Computed values

Formula & Symmetry & Case & Method & Result & expt. \\
\hline
Zr3MoIn2C2 & P3m1 & - & r2SCAN meta-GGA & ρ 7.463 g/cc; mean NN distance 2.452 Å; a 3.306 Å; unit-cell edge length c 14.65 Å; mean Mo-site bond distance (CN = 3) 2.171 Å & - \\
LiHfRhPb & F$\bar{4}$3m & - & BLYP & hole eff. mass (directional harmonic avg.) 0.525 m₀; modulus of rigidity (Hill average) 38.11 GPa; polycrystalline Young's modulus (Hill) 101.7 GPa; elastic constant C$_{11}$ 133.7 GPa; elastic constant C$_{12}$ 86.48 GPa & - \\
Mg$_{3}$N$_{2}$ & P6$_{3}$/mmc & (0001) in-plane biaxial strain of +3%, no out-of-plane cell relaxation & mBJ & theoretical electronic band gap 2.38 eV & unstrained Mg3N2 (anti-bixbyite, Ia-3): band gap 2.8 eV \\
AgCuSb & F-43m & - & r2SCAN meta-GGA & DOS within ~0.2 eV of E$_{F}$ 0.332 states/eV per atom; average v$_{F}$ 10.17 10⁵ m/s & - \\